{"formula": "Ba₂MgV₂Si₄O₁₄", "sg": "P1", "xc": "r2SCAN+U", "d_NN(Si–O) [Å]": 1.59, "d_NN(V–O) [Å]": 1.80, "d_NN(Mg–O) [Å]": 1.95, "d_NN(Ba–O) [Å]": 2.71}
{"formula": "KTl₂AgCl₄", "sg": "Imma", "xc": "r2SCAN+rVV10", "average QTAIM charge of K [e]": 0.84, "average QTAIM charge of Tl [e]": 0.72, "average QTAIM charge of Ag [e]": 0.62, "average QTAIM charge of Cl [e]": -0.72}
{"formula": "Cs₆PdSb₂", "sg": "R3̄m", "xc": "r2SCAN+rVV10", "N(E_F) with SOC [per eV per atom]": 0.04}
{"formula": "BaTaAsO₆", "sg": "P312", "xc": "r2SCAN + SOC", "spin splitting ΔE_VB [meV]": 21, "k-linear spin-splitting coefficient of the valence band [eV Å]": 0.18, "spin splitting of the conduction band [meV]": 0.00, "linear spin-splitting coefficient of the conduction band [eV Å]": 0.06}